DFT results

DFT-PBE run on Si2GeO6 [C2] finished: energy of mixing from SiO2 and GeO2 in the P3221 structure = 11.98 meV/atom